Calculated properties

Calculations on LaCo4Ge2 (space group P42/mnm) with r2SCAN meta-GGA yield a Curie temperature of 370 K, a mean field temperature of 674 K, a Curie Weiss temperature of 674 K and a magnon bandwidth of 358 meV.
With r2SCAN meta-GGA, we obtain for Sc5GaSb2 (space group I4/mcm) a Curie temperature of 417 K, a spin wave stiffness of 643 meV Å² and an exchange stiffness of 5.9 pJ/m.
With r2SCAN meta-GGA, we obtain for Lu2Ir2O7 (space group Fd-3m) a Curie temperature of 86 K and a magnon bandwidth of 208 meV.
Calculations on Ti2AgAl3 (space group R-3m) with r2SCAN meta-GGA yield a Curie temperature of 238 K, a spin wave stiffness of 716 meV Å² and an exchange stiffness of 5.5 pJ/m.
Calculations on Y2FeZn (space group P4/mmm) with r2SCAN meta-GGA yield a Curie temperature of 435 K, a mean field temperature of 677 K and a Curie Weiss temperature of 677 K.
With r2SCAN meta-GGA, we obtain for A15 Ta3Au a Curie temperature of 18 K.
With r2SCAN meta-GGA, we obtain for CoMnCr4S8 (space group F-43m) a Curie temperature of 185 K, a mean field temperature of 269 K, a Curie Weiss temperature of -55 K, a magnon bandwidth of 80 meV, a spin wave stiffness of 97 meV Å² and an exchange stiffness of 2.2 pJ/m.
Calculations on Hf4CoNi (space group I422) with r2SCAN meta-GGA yield a Curie temperature of 93 K, a mean field temperature of 136 K, a Curie Weiss temperature of 136 K and a magnon bandwidth of 110 meV.